Calculated properties

At the PBEsol level, Ti2GeO6 (space group C222) (remark: doubtful) shows an avg. distance from Ge to its 4 NNs of 1.743 Å. At the r2SCAN level, PbCu4GeS4Se2 (space group Cm) shows an avg. distance from Ge to its 4 NNs of 2.352 Å and an avg. distance from Pb to its 4 NNs of 2.656 Å.